Crystal, Space group, Case, Theory, Remark, E_f [eV]
ScTiP, P4/nmm, "neutral Ti-on-P antisite, 48-atom cell, from the pure elements", PBEsol, -, 5.5
Y2Cu2GeSn, P3m1, "neutral Sn vacancy, 24-atom cell, from the pure elements", HSE06, doubtful: it includes the strain energy of another functional's geometry, 3.2
trigonal ZrMoSeTe3, P3m1, "neutral antisite Zr on the Mo sublattice (Zr_Mo), 24-atom host supercell, chemical potentials taken from the elemental phases", LDA, -, -1.4
monoclinic In6GaNAs6, Cm, "neutral vacancy on the In sublattice (V_In) (site 5 of 6), 42-atom host supercell, chemical potentials taken from the elemental phases", mBEEF, doubtful: it includes the strain energy of another functional's geometry, 3.5
PtNiCu2, I4/mmm, "neutral Ni-on-Cu antisite, 32-atom cell, from the pure elements", PBEsol, -, 0.0
orthorhombic W2TiVO8, Imm2, "neutral vacancy on the W sublattice (v_W) (site 1 of 2), 36-atom host supercell, chemical potentials taken from the elemental phases", PBEsol, "doubtful: the cells may be in different spin or electronic states, so their differences needn't come from the stated change", 1.4
triclinic Mo4S2Se3Te3, P1, "neutral vacancy on the Se sublattice (V_Se) (site 1 of 3), 24-atom host supercell, chemical potentials taken from the elemental phases", r2SCAN+rVV10, -, 3.2
orthorhombic Pb4SnSe2Te3, Imm2, "neutral vacancy on the Se sublattice (V_Se) (site 1 of 2), 30-atom host supercell, chemical potentials taken from the elemental phases", WC, doubtful: it includes the strain energy of another functional's geometry, 2.6
In5Ga3Se5S3, P3m1, "neutral In vacancy (site 4 of 5), 48-atom cell, from the pure elements", r2SCAN+D3(BJ), -, 3.9
CrCo2Zn2, I4/mmm, "neutral Co-on-Cr antisite, 25-atom cell, from the pure elements", LDA, doubtful: it includes the strain energy of another functional's geometry, 0.2
Rb2CdCl2Br2, I4/mmm, "neutral Br vacancy, 35-atom cell, from the pure elements", r2SCAN+rVV10, -, 3.7
monoclinic Ba3Au2In7, C2/m, "neutral vacancy on the Ba sublattice (V_Ba) (20-fold site), 36-atom host supercell, chemical potentials taken from the elemental phases", PBEsol, -, 3.3
hexagonal Sc2ZrAl6, P6/mmm, "neutral antisite Al on the Sc sublattice (Al_Sc), 54-atom host supercell, chemical potentials taken from the elemental phases", MS-B86bl, doubtful: it includes the strain energy of another functional's geometry, 1.7
tetragonal CsKMg2Sb2, P4mm, "neutral interstitial Cs (Cs_i), 24-atom host supercell, chemical potentials taken from the elemental phases", PET-MAD-S 1.6 (machine-learned potential), -, 1.5
monoclinic Au4Ag7Sb, C2/m, "neutral vacancy on the Ag sublattice (V_Ag) (site 2 of 4), 36-atom host supercell, chemical potentials taken from the elemental phases", HSE06, doubtful: it includes the strain energy of another functional's geometry, 0.7
cubic LaPo, Fm-3m, "neutral interstitial Po (Po_i), Po-rich environment, 32 atoms per supercell", r2SCAN, -, 1.4
CdHg3SeTe3, Amm2, "neutral Hg-on-Se antisite, 32-atom cell, from the pure elements", LDA, doubtful: it includes the strain energy of another functional's geometry, 2.5
cubic Sr4SbTe3, Pm-3m, "neutral vacancy on the Sr sublattice (V_Sr) (next to 6 Te), 32-atom host supercell, chemical potentials taken from the elemental phases", PET-OMAD-S (machine-learned potential), -, 5.7
tetragonal TiPd14Sn, P4/mmm, "neutral vacancy on the Pd sublattice (V_Pd) (site 1 of 5), 32-atom host supercell, chemical potentials taken from the elemental phases", HSE06, doubtful: it includes the strain energy of another functional's geometry, 1.6
L11 PdAg, -, "neutral antisite Ag on the Pd sublattice (Ag_Pd), Pd-rich environment, 32 atoms per supercell", r2SCAN+D3(BJ)-ATM+SOC, doubtful: it includes the strain energy of another functional's geometry, 0.1
orthorhombic KThCuS3, Cmcm, "neutral vacancy on the Cu sublattice (V_Cu), 36-atom host supercell, chemical potentials taken from the elemental phases", r2SCAN+D4, doubtful: it includes the strain energy of another functional's geometry, 1.5
BeTi, Pm-3m, "neutral Ti-on-Be antisite, 64-atom cell, Be-rich", r2SCAN, -, 2.0
trigonal Hf4SnS7Se3, P3m1, "neutral vacancy on the Hf sublattice (V_Hf) (site 4 of 4), 45-atom host supercell, chemical potentials taken from the elemental phases", r2SCAN+D3(BJ), -, 8.4
tetragonal WCr4, I4/m, "neutral H in an interstitial position (H_i), W-rich environment, 25 atoms per supercell", LDA, doubtful: it includes the strain energy of another functional's geometry, 0.0